Calculations on F1 Mn1 O3 Ta1 in P-1, #2 with hybrid DFT (HSE06) yield an ion-clamped dielectric constant of 3.54, a refractive index of 1.88, a birefringence δ of 0.113, an electronic zero-frequency reflectivity R(0) of 0.094 and an electronic polarizability volume of 8.49 Å³ per formula unit. With hybrid DFT (HSE06), we obtain for Cs1 F5 K2 Pd1 in P4/mbm, #127 an ion-clamped dielectric constant of 2.27, a refractive index of 1.51, a birefringence δ of 0.014, an electronic zero-frequency reflectivity R(0) of 0.041 and an electronic polarizability volume of 11.8 Å³ per formula unit. Calculations on Ge1 O8 Ru1 Y2 in C2, #5 with hybrid DFT (HSE06) yield an ion-clamped dielectric constant of 4.80, a refractive index of 2.19, a birefringence δ of 0.153, an electronic zero-frequency reflectivity R(0) of 0.139 and an electronic polarizability volume of 18.9 Å³ per formula unit. With DFT (r2SCAN), we obtain for SbO2F in C2/c an ion-clamped dielectric constant of 3.64, a vibrational part of the static dielectric constant of 7.06, a refractive index of 1.91, a birefringence δ of 0.277, an electronic zero-frequency reflectivity R(0) of 0.097 and an electronic polarizability volume of 5.62 Å³ per formula unit. Calculations on BaSrTi2N4 in P4mm with DFT (r2SCAN) yield an ion-clamped dielectric constant of 7.47, a vibrational part of the static dielectric constant of 21.0, a refractive index of 2.73, a birefringence δ of 0.216, an electronic zero-frequency reflectivity R(0) of 0.216 and an electronic polarizability volume of 19.9 Å³ per formula unit. With DFT (r2SCAN), we obtain for B6 Ba7 O18 Pd1 in R-3, #148 an ion-clamped dielectric constant of 3.72, a vibrational part of the static dielectric constant of 8.01, a refractive index of 1.93, a birefringence δ of 0.054, an electronic zero-frequency reflectivity R(0) of 0.101 and an electronic polarizability volume of 53.4 Å³ per formula unit. With r2SCAN and r2SCAN+rVV10, we obtain for Dy(OH)2Cl in P21/m an ion-clamped dielectric constant of 3.36, a vibrational part of the static dielectric constant of 6.41, a refractive index of 1.83, a birefringence δ of 0.058, an electronic zero-frequency reflectivity R(0) of 0.086 and an electronic polarizability volume of 7.25 Å³ per formula unit. With r2SCAN and r2SCAN+rVV10, we obtain for As1 Sr1 in P-6m2, #187 an ion-clamped dielectric constant of 8.16, a vibrational part of the static dielectric constant of 4.28, a refractive index of 2.86, a birefringence δ of 1.096, an electronic zero-frequency reflectivity R(0) of 0.232 and an electronic polarizability volume of 10.3 Å³ per formula unit. With hybrid DFT (HSE06), we obtain for olivine-type LiInGeO4 an ion-clamped dielectric constant of 3.30, a refractive index of 1.82, a birefringence δ of 0.027, an electronic zero-frequency reflectivity R(0) of 0.084 and an electronic polarizability volume of 8.47 Å³ per formula unit. With r2SCAN+U and HSE06, we obtain for olivine lithium iron phosphate an ion-clamped dielectric constant of 2.92, a vibrational part of the static dielectric constant of 5.30, a refractive index of 1.71, a birefringence δ of 0.011, an electronic zero-frequency reflectivity R(0) of 0.068 and an electronic polarizability volume of 6.76 Å³ per formula unit. Experimentally, it has a refractive index of 1.694 (triphylite, at 589 nm, least principal value) and a size of the birefringence of 0.007 (triphylite, at 589 nm). With hybrid DFT (HSE06), we obtain for AuTa2F12 in P-1 an ion-clamped dielectric constant of 2.36, a refractive index of 1.54, a birefringence δ of 0.074, an electronic zero-frequency reflectivity R(0) of 0.045 and an electronic polarizability volume of 15.8 Å³ per formula unit. Calculations on N2 Se2 Sn1 in C2/m, #12 with hybrid DFT (HSE06) yield an ion-clamped dielectric constant of 5.19, a refractive index of 2.28, a birefringence δ of 0.804, an electronic zero-frequency reflectivity R(0) of 0.152 and an electronic polarizability volume of 17.1 Å³ per formula unit. With hybrid DFT (HSE06), we obtain for Ag1 F5 Ge1 in C2/c, #15 an ion-clamped dielectric constant of 2.10, a refractive index of 1.45, a birefringence δ of 0.033, an electronic zero-frequency reflectivity R(0) of 0.034 and an electronic polarizability volume of 6.68 Å³ per formula unit. Calculations on P1 S2 Se2 Y1 in P-1, #2 with r2SCAN and r2SCAN+rVV10 yield an ion-clamped dielectric constant of 5.45, a vibrational part of the static dielectric constant of 2.74, a refractive index of 2.33, a birefringence δ of 0.334, an electronic zero-frequency reflectivity R(0) of 0.160 and an electronic polarizability volume of 21.8 Å³ per formula unit. Calculations on 3R-copper scandium oxide with hybrid DFT (HSE06) yield an ion-clamped dielectric constant of 4.65, a refractive index of 2.16, a birefringence δ of 0.176, an electronic zero-frequency reflectivity R(0) of 0.134 and an electronic polarizability volume of 6.66 Å³ per formula unit. With hybrid DFT (HSE06), we obtain for calcium hafnate (CaHfO3) in R-3, #148 an ion-clamped dielectric constant of 3.51, a refractive index of 1.87, a birefringence δ of 0.095, an electronic zero-frequency reflectivity R(0) of 0.092 and an electronic polarizability volume of 7.33 Å³ per formula unit.